DFT results

| compound | symmetry | theory | result |
|---|---|---|---|
| orthorhombic Fr3BrF2 | Immm, orthorhombic | r²SCAN + SOC | valence-band spin splitting 0.00 meV; valence-band spin-splitting coefficient α 0.00 eV Å; magnitude of the conduction-band spin splitting 0.00 meV; conduction band spin splitting parameter αc 0.00 eV Å |
| La2O2(SeO3) | Pc | r²SCAN + SOC | valence-band spin splitting 3 meV; magnitude of the conduction-band spin splitting 2 meV |
| monoclinic Sr2Ti6O11N2 | Cm, monoclinic | r²SCAN + SOC | valence-band spin splitting 0.00 meV; magnitude of the conduction-band spin splitting 1 meV |
| C13H11ClCuN3 | Cmc21 | r²SCAN + SOC | valence-band spin splitting 11 meV; magnitude of the conduction-band spin splitting 0.00 meV |
| Ba4Te3S | P2/c | r²SCAN + SOC | valence-band spin splitting 0.00 meV; valence-band spin-splitting coefficient α 0.00 eV Å; magnitude of the conduction-band spin splitting 0.00 meV; conduction band spin splitting parameter αc 0.00 eV Å |
| rhombohedral Sr4PdO6 | R-3c, rhombohedral | r²SCAN + SOC | valence-band spin splitting 0.00 meV; valence-band spin-splitting coefficient α 0.00 eV Å; magnitude of the conduction-band spin splitting 0.00 meV; conduction band spin splitting parameter αc 0.00 eV Å |
| Cu3GaAl2Se6 | C2 | r²SCAN + SOC | valence-band spin splitting 4 meV; valence-band spin-splitting coefficient α 0.15 eV Å; magnitude of the conduction-band spin splitting 0.00 meV |
| monoclinic Ca2P2O7 | C2/m, monoclinic | r²SCAN + SOC | valence-band spin splitting 0.00 meV; valence-band spin-splitting coefficient α 0.00 eV Å; magnitude of the conduction-band spin splitting 0.00 meV; conduction band spin splitting parameter αc 0.00 eV Å |
| tetragonal KGaZrCl6 | P42nm, tetragonal | r²SCAN + SOC | valence-band spin splitting 16 meV; valence-band spin-splitting coefficient α 0.25 eV Å; magnitude of the conduction-band spin splitting 0.00 meV |
| orthorhombic Cs2RbSrF5 | Immm, orthorhombic | r²SCAN + SOC | valence-band spin splitting 0.00 meV; valence-band spin-splitting coefficient α 0.00 eV Å; magnitude of the conduction-band spin splitting 0.00 meV; conduction band spin splitting parameter αc 0.00 eV Å |
| monoclinic Rb5KO3 | P2/m, monoclinic | r²SCAN + SOC | valence-band spin splitting 0.00 meV; valence-band spin-splitting coefficient α 0.00 eV Å; magnitude of the conduction-band spin splitting 0.00 meV; conduction band spin splitting parameter αc 0.00 eV Å |
| rhombohedral KNaAl2Br8 | R-3, rhombohedral | r²SCAN + SOC | valence-band spin splitting 0.00 meV; valence-band spin-splitting coefficient α 0.00 eV Å; magnitude of the conduction-band spin splitting 0.00 meV; conduction band spin splitting parameter αc 0.00 eV Å |